Formula	Space group	System	expt.	Functional	Remark	Result
TaC	P63/mmc	-	TaC (Fm-3m): bulk modulus = 330 GPa	PET-MAD-S 1.6 (machine-learned potential)	-	compression modulus 243 GPa
rhombohedral calcium nitride (Ca2N)	#166	-	-	DFT-PBE	-	ΔEf -0.76 eV/atom
cubic V4CN3	#221	-	-	SevenNet-l3i5 (machine-learned potential)	-	ΔEf -0.87 eV/atom
trigonal intermetallic FeCoPd	#156	uniaxial strain ε = +1% along [0001]	-	MACE-MPA-0 (machine-learned potential)	-	E_strain 1.018 meV atom⁻¹; longitudinal stress in uniaxial tension (+) or compression (−) 2.476 GPa
Cs2SiTe4	P-1	-	-	DFT-PBEsol	-	theoretical minimum vertical band gap 1.222 eV
MnBiSbSe4	-	isolated sheet	-	WC	-	largest local spin magnetic moment μ_spin 4.214 μB
tetragonal barium copper tin oxide (BaCuSnO4)	#107	-	-	SCAN	doubtful	electronic density of states near the Fermi level (within about 0.2 eV) 0.115 states/eV per atom
orthorhombic tungsten molybdenum silicide (WMoSi4)	#65	-	-	WC	doubtful	electronic density of states near the Fermi level (within about 0.2 eV) 0.088 states/eV per atom
cubic intermetallic LuEu4Hg24	#217	-	-	PBE+U	-	volume per atom 27.0 Å3/atom
monoclinic zinc cadmium sulfide (ZnCd3S4)	#8	uniaxial strain ε = +3% along [001]	-	DFT-PBEsol	-	volume per atom 23.4 Å3/atom
BiNb2SbS4	P-3m1	+0.5% biaxial strain in the (0001) plane	-	DFT-PBE	-	theoretical electronic band gap 0.00 eV
cubic Cs4Br3Cl	#229	-	-	DFT-PBEsol	without LO-TO splitting	highest-frequency Γ mode without LO–TO splitting 87 cm-1